Task: estimate the a dielectric-dependent hybrid+SOC result for the interface of PbZrxGe1−xO3 (x = 0.25) with SrZrxGe1−xO3 (x = 0.5), (001) orientation, at the in-plane lattice constant of YInO3 (remark: this method failed a lab check: barrier for electrons).
Answer: electron barrier from the first layer into the second 2.480 eV

Q: What does r²SCAN+rVV10 give for Fm-3m Co2MnAl(100)/Fm-3m SrS(100) (remark: this method failed a lab check: work of separation)?
A: The work of separation is 1.07 J/m².

Task: estimate the r²SCAN with hybrid band edges result for amorphous Zr0.9Hf0.1O2 on monolayer MoTe2 (remark: a learned potential made the glass; this method failed its lab check).
Answer: electron barrier 1.371 eV and hole barrier 2.832 eV

Task: estimate the r²SCAN+rVV10 result for Fm-3m ZrB12(111)/P-1 CaGe2O5(010).
Answer: shortest distance across 1.43 Å and interface dipole 1.20 eV

Task: estimate the r²SCAN+rVV10 result for Ccce AuSn4(110)/Fm-3m Na2S(110).
Answer: shortest distance across 2.67 Å and interface dipole 1.53 eV

Q: What does HSE give for P63mc CdS(10-10) on I-42d CuInSe2(101) (remark: this method missed its lab check)?
A: The valence offset (film less substrate) is -1.51 eV and the conduction offset (film less substrate) is -0.06 eV.
When the interface of CdS with CuInSe2 is measured, the valence band offset is 0.79 eV (in size, (001) face, CdS on decapped CuInSe2(001), photoemission) and the conduction band offset is 0.31 eV (in size, (001) face, CdS on decapped CuInSe2(001), photoemission).

Q: What does r²SCAN+rVV10 give for Sb(0001) bonded to SrF2(111) (remark: this method failed a lab check: a work of adhesion's change between two substrates)?
A: The work of separation is 0.21 J/m², the work of adhesion (at most twice the metal's surface energy) is 0.21 J/m² and the contact angle is 108 degrees.

Task: estimate the r²SCAN+rVV10 with HSE06 band edges result for the I4/mmm In(001)/Pca2_1 HfO2(100) contact (remark: this method failed a lab check: a barrier's change between two metals on one substrate).
Answer: electron barrier 1.49 eV and hole barrier 4.55 eV